GGA-PBE gives Co₄GeSi₃ (R3, no. 146) ((0001) plane strained biaxially by -1.5%) an energy relative to the unstrained cell of 6.352 meV/atom and a mean in-plane stress, positive in tension of -5.905 GPa.

PBE+D3(BJ) gives Sb4S3Te3 (C2/m) (+1.5% biaxial strain in the (100) plane) an energy relative to the unstrained cell of 2.923 meV/atom and a mean in-plane stress, positive in tension of 1.109 GPa.

PET-MAD-S 1.6 (machine-learned potential) gives Mo₃NbC₂N₂ (Pm, no. 6) ((010) plane strained biaxially by -0.8%) an energy relative to the unstrained cell of 2.838 meV/atom and a mean in-plane stress, positive in tension of -5.184 GPa.

GGA-PBEsol predicts that NaH2AlCO5 (Imma) (+1% uniaxial strain along [001]) has an energy relative to the unstrained cell of 0.181 meV/atom and a uniaxial stress, positive in tension of 0.703 GPa.

MACE-MPA-0 (machine-learned potential) gives V₃NbTa₂N₆ (P-6, no. 174) ((0001) plane strained biaxially by +2%) an energy relative to the unstrained cell of 12.26 meV/atom and a mean in-plane stress, positive in tension of 8.956 GPa.

PBE+D3(BJ) predicts that In₂SeS (Pm, no. 6) (ε = -3% along [100], all other strain components zero) has an energy relative to the unstrained cell of 5.663 meV/atom and a uniaxial stress, positive in tension of -2.179 GPa.

MACE-MPA-0 (machine-learned potential) predicts that Zn₂CdMgO₄ (P3m1, no. 156) ((0001) plane strained biaxially by -0.75%) has an energy relative to the unstrained cell of 0.737 meV/atom and a mean in-plane stress, positive in tension of -1.190 GPa.

PET-OMAD-S (machine-learned potential) gives Zr₂N (P4₂/mnm, no. 136) (under uniaxial strain of +3.6% in the [001] direction) an energy relative to the unstrained cell of 16.01 meV/atom and a uniaxial stress, positive in tension of 8.787 GPa.